The reaction Zr(NH3)2* + 4 F* → Zr vacancy + ZrF4(NH3)2(g) at a top Zr atom (originally bonded to already come out onto the surface, 6.4 Å from its site, and has 6 F) on fluorinated m-ZrO2(-111), F areal density 18.0 × 10¹⁴ cm⁻² (in a rebuilt form of the surface, 1.33 nm² cell) was studied in ωB97M-V//r2SCAN+rVV10 (remark: not checked against measurements; includes a rearrangement of the surface; the surface has many rebuilt forms, and lower ones may exist; the surface is metastable, as it has a lower form), where its ΔE_des of the etch product equals 3.57 eV.